Simulation summary

| Compound | System | Theory | Vibrational frequency of Si in the fixed host (lowest of three modes) [cm⁻¹] | Vibrational frequency of Si in the fixed host (middle of three modes) [cm⁻¹] | Vibrational frequency of Si in the fixed host (highest of three modes) [cm⁻¹] |
|---|---|---|---|---|---|
| adatom of silicon on the (100)-oriented copper surface | lowest-energy site at a coverage of 1.7 Si/nm² | rev-vdW-DF2 | 233 | 237 | 255 |